DFT results

compound	symmetry	system	method	remark	result
WOBr2I2	C2/m	-	rVV10	-	volume per atom 28.7 A^3/atom
PdSnSeS2	C2/m	-	DSH	-	calculated VBM–CBM gap 2.24 eV
Ni4PdCr	F-43m, #216	-	PBEsol	not the ground state	average DOS within approximately ±0.2 eV of the Fermi level 1.948 states/eV per atom; spin polarization near E_F 53.48 %; arithmetic mean of the Voigt and Reuss shear moduli 89.22 GPa; VRH Young's modulus 231.1 GPa; C11 289.1 GPa; C12 137.6 GPa
Ni2Te	Cmcm, #63	(010)-plane biaxial strain: +1%	LDA	-	average DOS within approximately ±0.2 eV of the Fermi level 1.158 states/eV per atom; E_strained − E_unstrained 1.115 meV per atom; mean in-plane normal stress in the tension-positive convention 1.083 GPa